DFT results

1. Mn$_{3}$Co$_{2}$Pt$_{3}$Ni$_{4}$ in No. 99: DFT (PBEsol) density of states within about 0.4 eV of the Fermi level 1.267 states/eV per atom, spin polarisation near the Fermi level 18.60 %, shear modulus (Hill average) 104.7 GPa, Young's modulus (Hill average) 267.6 GPa, elastic constant C11 305.5 GPa, elastic constant C12 154.3 GPa
2. Ti$_{3}$CoPd$_{2}$ in No. 123, neutral vacancy on the Pd sublattice (V$_{Pd}$), 24-atom supercell: DFT (r2SCAN) (remark: doubtful: it relaxed to a cell whose proportions differ from the given one's by over 8%) density of states within about 0.4 eV of the Fermi level 0.938 states/eV per atom, spin polarisation near the Fermi level 25.98 %, net spin moment of the cell 8.29 μB, largest spin moment on one atom 1.465 μB
3. TaV3Te8 in P-6m2: MGGAC density of states within about 0.4 eV of the Fermi level 0.438 states/eV per atom, spin polarisation near the Fermi level 40.70 %, largest spin moment on one atom 1.469 μB
4. Hf3AuCu2Zn3 in P31m, Sc substituting for Hf, 1 in 9: DFT (PBEsol) density of states within about 0.4 eV of the Fermi level 0.607 states/eV per atom
5. ZrTaW$_{4}$ in No. 186: vdW-DF-cx density of states within about 0.4 eV of the Fermi level 0.627 states/eV per atom
6. Ti$_{2}$AlC MAX phase, Ag dopant on an Al site (Ag$_{Al}$), substituted fraction x = 1/8: r2SCAN+SOC density of states within about 0.4 eV of the Fermi level 0.455 states/eV per atom
7. HfAuIn in P-6m2, Ni substituting for Au, 1 in 12: DFT (r2SCAN) (remark: doubtful: the cells may differ in a second way, such as a distortion that only some of them made, so their differences needn't come from the stated change) density of states within about 0.4 eV of the Fermi level 0.470 states/eV per atom
8. A15 Mo3Si in Pm-3n, Fe substituting for Si, 1 in 8: hybrid DFT (HSE06) density of states within about 0.4 eV of the Fermi level 0.400 states/eV per atom, spin polarisation near the Fermi level -5.01 %, net spin moment of the cell 3.53 μB, largest spin moment on one atom 3.341 μB